DFT results

Compound & Space group & Case & Method & Result \\
\hline
ZrAsO$_{4}$ & No. 8 & temperature: 300 K & DFT (r2SCAN) & κ$_{ph}$ ∥ a 4.6 W/mK; κ$_{lat}$ (b axis) 6.0 W/mK; lattice thermal conductivity along the c axis 3.2 W/mK \\
Y2(CN2)3 & C2/m & at 300 K & DFT (r2SCAN) & median group speed of heat-carrying modes in the direction of poorest heat conduction 2.4 km s⁻¹; median relaxation time of heat-carrying phonons along the lowest-κ direction 10 ps \\
monoclinic LaS$_{2}$ & - & temperature: 600 K & DFT (r2SCAN) & phonon frequency at 50% of cumulative κ$_{lat}$ (grain size 100 nm) 64 cm⁻¹; phonon frequency at 90% of cumulative κ$_{lat}$ (grain size 100 nm) 144 cm⁻¹ \\
ordered ZnSe$_{0.25}$S$_{0.75}$ & No. 160 & hole-type charge carriers & HSE06+SOC & Seebeck coefficient (1e+18 cm⁻³ doping, 300 K) 450 uV/K; Seebeck coefficient (1e+19 cm⁻³ doping, 300 K) 253 uV/K; Seebeck coefficient (1e+20 cm⁻³ doping, 300 K) 77 uV/K; Seebeck coefficient (1e+21 cm⁻³ doping, 300 K) 33 uV/K \\
A15 Ta$_{3}$Sn & - & - & DFT (r2SCAN) & average frequency weighted by the Ta partial VDOS 116 cm⁻¹; average frequency weighted by the Sn partial VDOS 159 cm⁻¹ \\
BaSrLaWO6 & P-1 & - & r2SCAN+U & RMS atomic displacement (O, a axis, 298 K) 0.110 Å; rms displacement u$_{rms}$ of O along [010] at T = 298 K 0.110 Å; rms displacement of O along c at 298 K 0.112 Å \\
sulvanite Cu$_{3}$NbSe$_{4}$ & - & - & DFT (r2SCAN) & average LO phonon energy 33 meV \\
weberite-type Ho$_{3}$TaO$_{7}$ & - & - & DFT (r2SCAN) & elastic stiffness C44 109 GPa; elastic stiffness C55 102 GPa; elastic stiffness C66 80.6 GPa \\